| Crystal | Space group | System | Method | Remark | Calculated band gap [eV] |
|---|---|---|---|---|---|
| intermetallic NbPt5Zn2 | I4/mmm, no. 139 | -3% biaxial strain in the (001) plane | MS-PBEl | - | 0.00 |
| Zn8SeTe7 | Pmm2, no. 25 | +1.2% shear strain between [100] and [001] | HSE06 | - | 1.97 |
| orthorhombic FeS2 | - | +1.2% uniaxial strain along [010] | TPSS | - | 1.00 |
| Cu2SiSe3 | P21/c, no. 14 | +1.5% biaxial strain in the (001) plane, other dimensions held | HSE06 | doubtful: the k-points may have missed a band edge, or a crossing of bands | 1.95 |
| SrNbS3 (strontium niobium sulfide) | Pm-3m, no. 221 | - | HSE06 | - | 0.00 |
| Cu3As2O8 | P-1, no. 2 | -1.5% uniaxial strain along [100] | r²SCAN | not the ground state | 0.81 |
| BaSnHf2O6 (barium tin hafnium oxide) | Fm-3m, no. 225 | - | r²SCAN+rVV10 | - | 3.06 |
| InSb3S2Te4 | Pm, no. 6 | +2% biaxial strain in the (001) plane, other dimensions held | HSE06+D3 | - | 0.66 |